Computed values

* reaction IrCp(CO)2* → IrCp(CO)* + CO* on Ir(111) precovered with 1.9 (Cp) per nm², cell cross-section 1.61 nm^2: harmonic transition-state theory on optB88-vdW//rev-vdW-DF2 (remark: the same calculation in rev-vdW-DF2 missed its lab check on clean surfaces' barriers; the layer has a lower arrangement that the search missed; may be too fast, as any rise to the separated fragments isn't counted) common logarithm of the reaction probability per surface collision from the gas phase at 300 °C, layer blocking not included 0.0
* MoO₂I₂* → MoO₂I* + I* on Mo(110) precovered with 14.3 Al/nm², cell cross-section 1.12 nm^2: harmonic transition-state theory on rev-vdW-DF2 (remark: this method missed its lab check on clean surfaces' barriers; may be too fast, as any rise to the separated fragments isn't counted) log10 γ at 300 °C, γ = reaction probability per gas-surface collision 0.0
* adsorbed CH₃CH₂I → adsorbed CH₂CH₂I + adsorbed H on Ru(0001) bearing 1.9 adsorbed chd per nm², 1.59 nm² cell, chd: 1,3-cyclohexadiene: harmonic transition-state theory on optB88-vdW//rev-vdW-DF2 (remark: the same calculation in rev-vdW-DF2 missed its lab check on clean surfaces' barriers; any barrier to entering the layer is left out; only an estimate, as no saddle converged; may be too fast, as any rise to the separated fragments isn't counted; a reactant or product has no intact minimum; further bonds break past the saddle) common logarithm of the reaction probability per surface collision from the gas phase at 300 °C, layer blocking not included -1.4
* reaction RhCp(CO)2* → Rh(CO)2* + (Cp)* on Rh(211) precovered with 1.7 (Cp) per nm², cell cross-section 1.78 nm^2: harmonic transition-state theory on optB88-vdW//rev-vdW-DF2 (remark: the same calculation in rev-vdW-DF2 missed its lab check on clean surfaces' barriers; the layer rearranges into a higher form than its reference, and a lower one may exist; the search may have missed a lower arrangement of the layer; may be too fast, as any rise to the separated fragments isn't counted) common logarithm of the reaction probability per surface collision from the gas phase at 300 °C, layer blocking not included 0.0
* fragmentation of adsorbed SiH₂I₂ into adsorbed SiHI₂ and one hydrogen adatom on the Si-terminated (112) face of tetragonal WSi₂ with silicon predeposited at an areal density of 14.5 atoms/nm², cell cross-section 1.24 nm^2: harmonic transition-state theory on optB88-vdW//rev-vdW-DF2 (remark: the same calculation in rev-vdW-DF2 missed its lab check on clean surfaces' barriers; the surface itself rearranges; the layer rearranges into a lower form than its reference; the search may have missed a lower arrangement of the layer) log10 γ at 300 °C, γ = reaction probability per gas-surface collision 0.0
* the reaction SiH3N(CH3)2* → SiH2N(CH3)2* + H* on Ni/Si-terminated NiSi(111) precovered with 2.6 PF3 per nm², 1.16 nm² cell: harmonic transition-state theory on rev-vdW-DF2 (remark: this method missed its lab check on clean surfaces' barriers; the saddle has no imaginary mode on a rigid slab; the layer rearranges into a higher form than its reference, and a lower one may exist; may be too fast, as any rise to the separated fragments isn't counted) common logarithm of the reaction probability per surface collision from the gas phase at 300 °C, layer blocking not included -0.4
* fragmentation of surface-bound Ta(CH₃)₃Cl₂ into Ta(CH₃)₂Cl₂ and CH₃ adsorbates on Al-terminated Al₃Ta(110) after preadsorption of 17.2 × 10¹⁴ H atoms/cm², cell cross-section 1.4 nm^2: harmonic transition-state theory on r²SCAN+rVV10//rev-vdW-DF2 (remark: the same calculation in rev-vdW-DF2 missed its lab check on clean surfaces' barriers; the surface itself rearranges; the layer rearranges into a higher form than its reference, and a lower one may exist; the search may have missed a lower arrangement of the layer; may include a further rebuilding of the surface; any barrier to entering the layer is left out; only an estimate, as no saddle converged; may be too fast, as any rise to the separated fragments isn't counted; DFT didn't follow the whole path) common logarithm of the reaction probability per surface collision from the gas phase at 300 °C, layer blocking not included -8.7
* Co(CO)₄* → Co(CO)₃* + CO* on the (100) face of CoSi, Co/Si-terminated, with 2.6 N(CH₃)₂ nm⁻² preadsorbed, cell cross-section 1.17 nm^2: harmonic transition-state theory on RPBE//rev-vdW-DF2 (remark: the barrier may be too high, as the path starts above the reactants' lowest state; the saddle is mainly another motion than the bond's breaking; may be too fast, as any rise to the separated fragments isn't counted) common logarithm of the reaction probability per surface collision from the gas phase at 300 °C, layer blocking not included -5.1
* the reaction Si2Cl6* → 2 SiCl3* on Si-terminated NbSi2(10-12) precovered with 5.2 Br per nm², 1.53 nm² cell: harmonic transition-state theory on RPBE//rev-vdW-DF2 (remark: the barrier may be too low, as DFT didn't follow the whole path; may be too fast, as any rise to the separated fragments isn't counted) common logarithm of the reaction probability per surface collision from the gas phase at 300 °C, layer blocking not included -25.9